With transition-state theory on optB88-vdW//r²SCAN+rVV10 (no better than guessing on published processes), we obtain for the initial uptake of methoxo(methyl)bis(methylcyclopentadienyl)hafnium with no inhibitor on H-terminated Si(110) (one H per top-layer Si atom) vs. amorphous SiO$_2$ with 4.1 OH/nm² (partial pressure of the precursor: 10 Pa) (remark: r2SCAN+rVV10 missed its lab check on sticking probabilities; first steps on ideal surfaces, not a film's selectivity; one patch of a glass that a learned potential made; the reference surface relaxed to a lower form; the slab has a lower form; this approach missed its lab check on selectivity) a log₁₀ of the ratio of uptake rates, H-terminated Si(110) to SiO$_2$, at 150 °C of -15.7, a log₁₀ of the ratio of uptake rates, H-terminated Si(110) to SiO$_2$, at 250 °C of -14.0 and a log₁₀ of the ratio of uptake rates, H-terminated Si(110) to SiO$_2$, at 350 °C of -12.7.